r²SCAN run on Pd4GaSn in No. 62 finished: v_F (rms) = 6.71 10⁵ m/s, plasma frequency for light polarized along a = 4.82 eV, plasma frequency along the b axis = 5.38 eV, c-axis plasma energy ħω_p = 4.42 eV
r²SCAN run on Mg3Au2 in No. 139 finished: v_F (rms) = 12.43 10⁵ m/s, plasma frequency for light polarized along a = 7.82 eV, plasma frequency along the b axis = 7.82 eV, c-axis plasma energy ħω_p = 7.44 eV
r²SCAN run on Ca3Al in Pm-3m finished: v_F (rms) = 3.19 10⁵ m/s, plasma frequency for light polarized along a = 2.83 eV, plasma frequency along the b axis = 2.83 eV, c-axis plasma energy ħω_p = 2.83 eV
r²SCAN run on In3Se2S2 in C2/m finished: v_F (rms) = 7.94 10⁵ m/s, plasma frequency for light polarized along a = 1.75 eV, plasma frequency along the b axis = 4.03 eV, c-axis plasma energy ħω_p = 4.01 eV
r²SCAN run on Ba2IrAu in No. 11 finished: v_F (rms) = 3.23 10⁵ m/s, plasma frequency for light polarized along a = 2.23 eV, plasma frequency along the b axis = 2.99 eV, c-axis plasma energy ħω_p = 2.18 eV
r²SCAN run on TiV2N in No. 129 finished: v_F (rms) = 2.59 10⁵ m/s, plasma frequency for light polarized along a = 3.42 eV, plasma frequency along the b axis = 3.42 eV, c-axis plasma energy ħω_p = 1.91 eV
r²SCAN run on Sr4Cd2N in I41/amd finished: v_F (rms) = 2.43 10⁵ m/s, plasma frequency for light polarized along a = 1.53 eV, plasma frequency along the b axis = 1.53 eV, c-axis plasma energy ħω_p = 1.22 eV
r²SCAN run on Sc2Ga3 in No. 43 finished: v_F (rms) = 3.23 10⁵ m/s, plasma frequency for light polarized along a = 3.50 eV, plasma frequency along the b axis = 2.40 eV, c-axis plasma energy ħω_p = 3.37 eV
r²SCAN run on ZrPdGe in No. 62 finished: v_F (rms) = 3.25 10⁵ m/s, plasma frequency for light polarized along a = 0.86 eV, plasma frequency along the b axis = 1.11 eV, c-axis plasma energy ħω_p = 0.83 eV
r²SCAN run on TaRu4Ga3 in No. 139 finished: v_F (rms) = 5.27 10⁵ m/s, plasma frequency for light polarized along a = 4.98 eV, plasma frequency along the b axis = 4.98 eV, c-axis plasma energy ħω_p = 4.33 eV
r²SCAN run on CaRhIn4 in No. 51 finished: v_F (rms) = 7.74 10⁵ m/s, plasma frequency for light polarized along a = 3.06 eV, plasma frequency along the b axis = 4.44 eV, c-axis plasma energy ħω_p = 3.35 eV
r²SCAN run on InZr4N3 in No. 194 finished: v_F (rms) = 3.63 10⁵ m/s, plasma frequency for light polarized along a = 2.41 eV, plasma frequency along the b axis = 2.41 eV, c-axis plasma energy ħω_p = 2.56 eV
r²SCAN run on MoBe in No. 63 finished: v_F (rms) = 4.88 10⁵ m/s, plasma frequency for light polarized along a = 2.57 eV, plasma frequency along the b axis = 3.51 eV, c-axis plasma energy ħω_p = 2.98 eV
r²SCAN run on Y4SiS3 in No. 139 finished: v_F (rms) = 7.38 10⁵ m/s, plasma frequency for light polarized along a = 4.72 eV, plasma frequency along the b axis = 4.72 eV, c-axis plasma energy ħω_p = 3.93 eV
r²SCAN run on KOsSi in P4/nmm finished: v_F (rms) = 4.17 10⁵ m/s, plasma frequency for light polarized along a = 3.76 eV, plasma frequency along the b axis = 3.76 eV, c-axis plasma energy ħω_p = 0.71 eV
r²SCAN run on Li2PdGa in No. 216 finished: v_F (rms) = 9.42 10⁵ m/s, plasma frequency for light polarized along a = 7.60 eV, plasma frequency along the b axis = 7.60 eV, c-axis plasma energy ħω_p = 7.60 eV
r²SCAN run on Cr5Si in Cmmm finished: v_F (rms) = 1.59 10⁵ m/s, plasma frequency for light polarized along a = 2.41 eV, plasma frequency along the b axis = 1.25 eV, c-axis plasma energy ħω_p = 2.44 eV
r²SCAN run on Ir4Si5 in No. 11 finished: v_F (rms) = 7.10 10⁵ m/s, plasma frequency for light polarized along a = 2.70 eV, plasma frequency along the b axis = 5.06 eV, c-axis plasma energy ħω_p = 2.10 eV
r²SCAN run on Y2OsC2 in No. 62 finished: v_F (rms) = 2.72 10⁵ m/s
r²SCAN run on Mo2CoB2 in No. 71 finished: v_F (rms) = 3.55 10⁵ m/s, plasma frequency for light polarized along a = 4.06 eV, plasma frequency along the b axis = 4.68 eV, c-axis plasma energy ħω_p = 3.67 eV
r²SCAN run on YPt2B2C in I4/mmm finished: v_F (rms) = 5.69 10⁵ m/s, plasma frequency for light polarized along a = 4.98 eV, plasma frequency along the b axis = 4.98 eV, c-axis plasma energy ħω_p = 5.16 eV
r²SCAN run on FeCoAs in No. 189 finished: v_F (rms) = 1.54 10⁵ m/s, plasma frequency for light polarized along a = 1.19 eV, plasma frequency along the b axis = 1.19 eV, c-axis plasma energy ħω_p = 0.89 eV
r²SCAN run on Li8SrAl4 in No. 139 finished: v_F (rms) = 6.55 10⁵ m/s, plasma frequency for light polarized along a = 3.88 eV, plasma frequency along the b axis = 3.88 eV, c-axis plasma energy ħω_p = 5.24 eV
r²SCAN run on CsCl-type ScPd finished: v_F (rms) = 7.29 10⁵ m/s, plasma frequency for light polarized along a = 6.82 eV, plasma frequency along the b axis = 6.82 eV, c-axis plasma energy ħω_p = 6.82 eV
r²SCAN run on D022 titanium trialuminide in No. 139 finished: v_F (rms) = 5.45 10⁵ m/s, plasma frequency for light polarized along a = 4.54 eV, plasma frequency along the b axis = 4.54 eV, c-axis plasma energy ħω_p = 4.14 eV
r²SCAN run on B2 PdAl in Pm-3m finished: v_F (rms) = 11.32 10⁵ m/s, plasma frequency for light polarized along a = 8.32 eV, plasma frequency along the b axis = 8.32 eV, c-axis plasma energy ħω_p = 8.32 eV
r²SCAN run on ScZrPt6 in No. 194 finished: v_F (rms) = 3.68 10⁵ m/s, plasma frequency for light polarized along a = 3.52 eV, plasma frequency along the b axis = 3.52 eV, c-axis plasma energy ħω_p = 3.75 eV
r²SCAN run on Ca3Hg in No. 62 finished: v_F (rms) = 3.58 10⁵ m/s, plasma frequency for light polarized along a = 2.11 eV, plasma frequency along the b axis = 2.11 eV, c-axis plasma energy ħω_p = 2.10 eV
r²SCAN run on Ni3RhSi4 in No. 11 finished: v_F (rms) = 5.55 10⁵ m/s, plasma frequency for light polarized along a = 4.64 eV, plasma frequency along the b axis = 4.54 eV, c-axis plasma energy ħω_p = 2.47 eV
r²SCAN run on Cu3Au-type HfIr3 finished: v_F (rms) = 5.67 10⁵ m/s, plasma frequency for light polarized along a = 5.95 eV, plasma frequency along the b axis = 5.95 eV, c-axis plasma energy ħω_p = 5.95 eV
r²SCAN run on Ti3Co4Zn in No. 166 finished: v_F (rms) = 4.02 10⁵ m/s, plasma frequency for light polarized along a = 3.28 eV, plasma frequency along the b axis = 3.28 eV, c-axis plasma energy ħω_p = 3.25 eV
r²SCAN run on Zr4PbC3 in No. 166 finished: v_F (rms) = 5.61 10⁵ m/s, plasma frequency for light polarized along a = 4.51 eV, plasma frequency along the b axis = 4.51 eV, c-axis plasma energy ħω_p = 3.08 eV